Simulation summary

According to DFT-r2SCAN, Au3 Nb12 Ta1 [Pmmm] has a volume of 17.9 Å³/atom.

According to DFT-r2SCAN, Ag2 F8 Ge1 Hg1 [P2/m] has a volume of 15.3 Å³/atom.